Calculated properties

1. amorphous InGaZnO4 (cooled at 3 K/ps), O atom (bonded to 1 In, 1 Ga and 1 Zn at 1.85 to 2.19 Å), defect-free, quenched sample 8: r2SCAN (remark: such values missed their lab check; a learned potential made the glass) ¹⁷O NMR quadrupolar coupling parameter C_Q 5.49 MHz, asymmetry parameter η of the electric field gradient tensor 0.70